First-principles data

Within SG4, Nb2GeAs3 [P-4m2] is found to have a volume of 16.9 Å³/atom.